{"formula": "Sc3SbSe2", "sg": "C2/c", "xc": "r²SCAN+rVV10", "cell volume per atom [Å³/atom]": 21.8}